Calculated properties

When a Ga atom (bonded to 4 O; to 5 O without the defect; 2.39 Å from the defect) at an O vacancy (charge +2; the missing O was bonded to 2 Ga and 1 Zn; nearest metals Ga at 2.3 Å, Zn at 2.4 Å, Ga at 2.4 Å, Ga at 3.1 Å and In at 3.5 Å) in amorphous InGaZnO4 is calculated with LAK on r2SCAN geometries (remark: such values missed their lab check; a learned potential made the glass; the sign means little, as η is near 1), the ⁷¹Ga C_Q is -7.9 MHz.